Q: What does r2SCAN give for an O atom (bonded to 2 In, 1 Ga and 1 Zn; 3.18 Å from the defect) at an O vacancy holding two H (charge 0; as two H on metals; the missing O was bonded to 2 In and 2 Zn; nearest metals Zn at 2.1 Å, Zn at 2.2 Å, In at 2.2 Å, In at 2.5 Å and Zn at 3.5 Å) in amorphous InGaZnO_x (In/Ga/Zn molar ratio 1/1/2) (remark: not checked against measurements; a learned potential made the glass; with the core hole its sign may differ)?
A: The O 1s XPS binding energy shift (initial-state approximation) referenced to the mean of all O sites in the defect-free film is 0.32 eV and the initial-state O 1s core-level binding energy shift relative to the same atom in the defect-free structure is 0.14 eV.

Q: What does optB88-vdW//rev-vdW-DF2 give for NH2* → NH* + H* on the Si-terminated (10-11) surface of hexagonal MoSi2 (remark: the same calculation in rev-vdW-DF2 missed its lab check)?
A: The reaction barrier measured from the adsorbed reactant is 1.39 eV.